Simulation summary

Within r²SCAN+rVV10, the reaction SiH3(NiPr2) → SiH2(NiPr2)* + H* (SiH3(NiPr2) = (diisopropylamino)silane) at a full inhibitor layer of (dimethylamino)trimethylsilane (bound by SiMe3(NMe2) → SiC5H14N* + ½ H2; 1.9 per nm²) on pristine Ru(0001) (in-plane cell area 1.57 nm²) (remark: other bonds change too; the inhibitors move aside, over an unknown barrier) is found to have a Si–H distance of the forming or breaking bond in the activated complex of 2.31 Å, a Si–Ru distance of the forming or breaking bond in the activated complex of 2.47 Å and a H–Ru distance of the forming or breaking bond in the activated complex of 1.63 Å.